Computed values

Cs3CrF7 in Pbam was studied in r²SCAN+U, where its ∂E_g/∂p equals -35.6 meV/GPa, its calculated V(dE_g/dV) equals 0.91 eV, its calculated volume deformation potential of the minimum direct band gap equals 0.90 eV, its d ln μ/d ln V of the magnetic moment μ equals 0.03 and its bulk modulus (K) equals 25.6 GPa. Within r²SCAN+rVV10, Ba2HfSe4 in I4/mmm, #139 is found to have a ∂E_g/∂p of -27.6 meV/GPa, a calculated V(dE_g/dV) of 1.51 eV, a calculated volume deformation potential of the minimum direct band gap of 2.57 eV and a bulk modulus (K) of 54.5 GPa.